Computed values

1. V3Mn3Si2 in R32: r²SCAN ρ 6.46 g/cm3, E_compound − E_competing phases 33 meV atom⁻¹, crystal binding energy relative to isolated atoms 4.54 eV/atom, DOS at the Fermi level 0.65 per eV per atom
2. Ba2LuBiO6 in R-3, no. 148: r²SCAN static dielectric constant κ 23.8
3. Hf2ZrCo9 in R-3m, (10-17) surface: r²SCAN surface energy per unit area 2.50 J/m2
4. spinel ZnIn2O4 in Fd-3m, temperature: 300, mass of: In, mass: 69.7: Boltzmann equation in r2SCAN, with In's mass set to 69.7 off-diagonal share of the phonon thermal conductivity at 300 K from r2SCAN Boltzmann transport with one atomic species assigned a different mass 3.10 %, r2SCAN BTE 4ph share of heat-carrying phonon scattering at T = 300 K with mass substitution on one element 5.2 %, Λ50 at 300 K (phonon BTE, r2SCAN, mass of one element changed) 110.4 nm, κL along a at 300 K (BTE, r2SCAN, one element's mass modified) 18.26 W/mK, r2SCAN lattice thermal conductivity κ_lat in the b direction at 300 K from the Boltzmann transport equation with one element's mass altered 18.26 W/mK, phonon thermal conductivity in the c direction at 300 K from the BTE with r2SCAN force constants and one element assigned a different mass 18.26 W/mK
5. CaAg2SiSe4 in I222, no. 23: r2SCAN+rVV10 E_form -0.79 eV/atom
6. thiospinel CuIr2S4 in Fd-3m, no. 227, wavelength: 633, thickness: 10: r2SCAN+rVV10, from the optical spectrum free-carrier plasma frequency ωp 2.29 eV
7. Sr6Y2Al4O15 in C2: r²SCAN G 59 GPa, Young's modulus E 148 GPa
8. Y4Ni2InSi4 in C2/m, no. 12: r2SCAN+rVV10 net magnetic moment μ 0.00 μB per atom